Simulation summary

r2SCAN gives a neutral vacant oxygen site in AcBa5O18Ta4Zn2 in P2/m, #10 a ΔM_tot per vacancy of 1.94 μ_B.
r2SCAN gives a neutral vacant gadolinium site in Al16Gd12La4O47 in Pm, #6 a ΔM_tot per vacancy of 8 μ_B.
HSE06 predicts that a neutral O vacancy in AgScSi2O6 in C2/c has a ΔM_tot per vacancy of 0.00 μ_B.
r2SCAN predicts that a neutral vacant calcium site in CaGa4Pt in Cmcm, #63 has a ΔM_tot per vacancy of 0.00 μ_B.